First-principles data

formula & space group & functional & net moment without the 4f moments of Nd and Pm [μB per formula unit] \\
\hline
monoclinic Ce$_{3}$NdPm$_{2}$N$_{6}$ & C2/m & r²SCAN & 0.00 \\